YScN2 [R3m, no. 160] by revPBE → calculated band gap 2.28 eV
Au2K [P6/mmm, no. 191] by DFT (r2SCAN) → resistivity from phonons at 300 K (in the basal plane) 8.436 μΩ cm, resistivity from phonons at 300 K (along c) 160.7 μΩ cm, electron-phonon coupling constant λ 0.263, electrons' mean free path at 300 K 18.93 nm